{"formula": "Co1 Fe1 Pt2", "sg": "Cm", "case": "(010)-oriented surface, 5.4 Å film", "xc": "PBEsol", "net spin moment [μ_B/atom]": 1.43}
{"formula": "NpTe", "sg": "Fm-3m", "case": "Y substituting for Np, 1 in 16", "xc": "LDA", "average DOS within approximately ±0.4 eV of the Fermi level [states/eV per atom]": 3.404, "degree of spin polarisation around EF [%]": 85.54, "net spin magnetic moment per cell [Bohr magnetons]": 66.13, "maximum local spin moment [Bohr magnetons]": 3.866}
{"formula": "Pt1 Rh3 V2", "sg": "Cmmm", "xc": "optPBE-vdW", "average DOS within approximately ±0.4 eV of the Fermi level [states/eV per atom]": 1.017}
{"formula": "Hg3 La1 Mg3 Pd6 Sr2", "sg": "F222", "xc": "mBEEF", "remark": "doubtful: it includes the strain energy of another functional's geometry", "alloy formation enthalpy from the I-4m2 parent compounds SrMgPd2Hg and LaMgPd2Hg [meV per atom]": 5.746}
{"formula": "TlHgInBr5Cl", "sg": "P1", "xc": "LAK", "hole conductivity effective mass (directional harmonic mean) [m_0]": 0.959}
{"formula": "Ag2 Cu7", "sg": "P-31m", "case": "(11-20)-oriented surface, 9.1 Å film", "xc": "PET-OMat-S (machine-learned potential)", "specific surface energy [J/m²]": 1.25}
{"formula": "Al1 Au6 Y1", "sg": "C2/m", "case": "(010)-oriented surface, 6.5 Å film", "xc": "r²SCAN", "workfunction [eV]": 4.54}
{"formula": "Au5Cu3Sn8", "sg": "P3m1", "case": "Pb substituting for Sn (site 6 of 8), 1 in 24", "xc": "BEEF-vdW", "remark": "doubtful: it includes the strain energy of another functional's geometry", "substitution energy E_sub [eV]": 0.28}
{"formula": "Co3 Cu3 Ta2", "sg": "Cm", "xc": "EAM (force field)", "remark": "without LO-TO splitting", "highest Γ-point phonon frequency [cm-1]": 276}
{"formula": "Co1 Cr2", "sg": "I4/mmm", "case": "(101)-oriented surface, 9.4 Å film", "xc": "optB88-vdW", "workfunction [eV]": 4.49}
{"formula": "In2Al3Sb5", "sg": "I-4m2", "case": "(100) surface, 4.5 Å film", "xc": "PBEsol", "specific surface energy [J/m²]": 0.47}
{"formula": "ordered Sn0.5Ge0.5Se", "sg": "P2_1/m", "xc": "r²SCAN+rVV10", "avg. interlayer spacing [angstrom]": 5.670}
{"formula": "As1 Ga8 N1 P4 Sb2", "sg": "Cm", "xc": "PET-OMat-S (machine-learned potential)", "longitudinal wave velocity of the polycrystalline aggregate [km s⁻¹]": 4.701, "polycrystalline transverse sound velocity [km s⁻¹]": 2.590, "Debye temperature from elastic constants [K]": 306.9}
{"formula": "Mo1 Nb1 S8 W2", "sg": "Pm", "case": "two-dimensional crystal, 1 layer", "xc": "r²SCAN", "calculated energy gap [eV]": 0.00}
{"formula": "C4 Sc2 Ta3", "sg": "C2/m", "case": "(001)-oriented surface, 6.9 Å film", "xc": "optB88-vdW", "workfunction [eV]": 2.75}
{"formula": "TeO3 (tellurium trioxide)", "sg": "C2/m", "case": "two-dimensional crystal, 1 layer", "xc": "PET-MAD-S 1.6+D3(BJ) (machine-learned potential)", "cleaving energy [J/m²]": 0.21}